Computed values

When Hf(NEtMe)4 adsorbed on bare GaAs(110) (coverage 0.55 per nm², intact) is calculated with HSE06-D3//r²SCAN+rVV10 (remark: the same calculation in r2SCAN+rVV10 missed its lab check), the adsorption energy (negative if bound) is -2.08 eV.

We ran r²SCAN ΔSCF on an O atom (of a hydroxyl; neighbours Ga at 1.92 Å (which has 4 O), Ga at 1.95 Å (5 O); H at 0.993 Å; 0.99 Å from the defect) at interstitial H (charge +1; as a hydroxyl; nearest metals Ga at 2.3 Å, Ga at 2.4 Å, Ga at 2.7 Å, Ga at 2.9 Å and Ga at 3.0 Å) in non-crystalline Ga-Zn oxide of metal composition Ga:Zn = 5:1 (remark: a learned potential made the glass; without the cell's charged background, about 0.2 eV higher per unit of positive charge) and found that its core-level O 1s binding-energy shift (relative to its element's mean in the defect-free film) is 1.29 eV.